InGaZnO₄ (amorphous, quench rate = 270 K/ps), In atom (bonded to 6 O; 3.64 Å from the defect) at interstitial H (charge -1; as H on metal; nearest metals In at 1.8 Å, In at 1.9 Å, In at 2.6 Å, Zn at 3.2 Å and In at 3.6 Å) by LAK on r2SCAN geometries (remark: such values missed their lab check, which had only other elements; a learned potential made the glass; usually not the lowest form at this charge) → quadrupole coupling C_Q of ¹¹⁵In -117 MHz